{"compound": "CdHg4Se2STe2", "space_group": "Cm", "method": "DFT-HSE06", "mixing enthalpy with respect to Cm CdHg₄Se₃Te₂ and Cm CdHg₄S₃Te₂ [meV/atom]": 2.782}